Computed values

[HSE06 hybrid DFT] Ir3In3As4 (Im-3m, no. 229): calculated band gap = 0.00 eV
[r2SCAN meta-GGA] MgRhCuSn (F-43m): bulk modulus = 129 GPa
[an estimate of Ce³⁺'s light (r2SCAN+U ΔSCF and a learned potential's force constants, scaled to measurement)] Y7H2O7F5 (R3, no. 146): estimated energy of Ce³⁺'s 5d-4f emission = 2.23 eV
[r2SCAN+U+rVV10] EuTi16Ge15O48 (R3) (remark: the magnetic order is undecided): net magnetic moment = 0.09 μB per atom
[r2SCAN meta-GGA] Cu3Mg2In3Si4S16 (P-4): bulk modulus = 45 GPa
[r2SCAN+rVV10] Ba32Ga12O (P-1): calculated band gap = 0.00 eV
[r2SCAN meta-GGA] Y10Rh3Pd27 (I4/m, no. 87), carbon interstitial defect (C_i): binding energy of one added C atom = 1.87 eV, volume that one added C atom takes up = 3.9 Å³, change of the cell's net moment with one C atom added = -3.04 μB
[r2SCAN meta-GGA] HfTaNbC3 (P3m1): bulk modulus = 298 GPa